* SrInGeH (space group #156): HSE06 calculated electronic band gap 0.95 eV
* C15 Laves phase BaPd2 (space group Fd-3m): r2SCAN calculated electronic band gap 0.00 eV